* MoZrCN [P4/mmm]: PET-OMAD-S (machine-learned potential) minimum optical phonon frequency ω_min at the Γ point (imaginary modes negative) 61.48 cm^-1
* NbC [P6_3/mmc]: PET-OMAD-S (machine-learned potential) minimum optical phonon frequency ω_min at the Γ point (imaginary modes negative) 199.0 cm^-1
* FeCoW2O8 [P2]: MACE-MPA-0 (machine-learned potential) minimum optical phonon frequency ω_min at the Γ point (imaginary modes negative) 87.67 cm^-1
* GeHfCSn [R3m]: PET-OMAD-S (machine-learned potential) minimum optical phonon frequency ω_min at the Γ point (imaginary modes negative) 62.07 cm^-1